Calculated properties

compound; space group; system; functional; remark; pair binding energy (positive when binding is favorable) [eV]
Ru; P6_3/mmc, #194; Cl-N pair (Cl off-centre on a vacant Ru site and interstitial N), pair at 2.50 Å in a cell of 96 lattice sites, no bridging host atoms, 3 Ru in the first shell of Cl, 5 in that of N; RPBE on rescaled r²SCAN geometries; "not checked against measurements; may include binding to the vacancy beside Cl; the interaction reaches far, so further shells and periodic images may matter"; 0.972
Mo; Im-3m; Cl-O pair (Cl on Mo's site and interstitial O), 108-site supercell, 2.71 Å apart, sharing no host neighbours, O beside 5 Mo; r2SCAN; "not checked against measurements; the interaction reaches far, so further shells and periodic images may matter"; 1.435